Computed values

We ran PBEsol on a neutral As-on-Al antisite (next to 2 As and 2 Sb) in InAl3As2Sb2 in P-4m2 (32-atom cell, from the pure elements) and found that its formation enthalpy is 1.65 eV.

When neutral antisite tungsten on the molybdenum sublattice (W_Mo) in ordered W0.5Mo0.5S0.5Se1.5 in No. 11 (24-atom host supercell, chemical potentials taken from the elemental phases) is calculated with HSE06+D3(BJ) (remark: doubtful: it includes the strain energy of another functional's geometry), the formation enthalpy is 0.31 eV.

We ran r2SCAN+SOC on a neutral In vacancy (next to 6 In and 8 Pd) in IrPd3In4 in P4/mmm (32-atom cell, from the pure elements) (remark: doubtful: it includes the strain energy of another functional's geometry) and found that its formation enthalpy is 1.43 eV.

We ran OFR2 on neutral hydrogen in an interstitial position (H_i) in ScInTe2 in No. 160 (28-atom host supercell, chemical potentials taken from the elemental phases) (remark: doubtful: it includes the strain energy of another functional's geometry) and found that its formation enthalpy is 0.36 eV.